Simulation summary

compound  space group  case  functional  ionization potential [eV]
BaP₂  P2₁/c  (001) facet, P termination above Ba and P, from the bulk band edges  r²SCAN+rVV10  3.73
La₄Cu₃MoO₁₂  P2₁/m  (001) facet, O termination above La₂MoO₅, from the bulk band edges  DFT-r2SCAN  5.42